DFT results

Task: estimate the PET-MAD-S 1.6 (machine-learned potential) result for the (010) surface of GaS (gallium monosulfide) (space group Pnnm) (9.3 Å slab).
Answer: surface energy 1.1 J/m2

Q: What does DFT-r2SCAN give for GaB$_{2}$P$_{3}$ (space group Imm2)?
A: The mean electron mass is 0.32 m_e.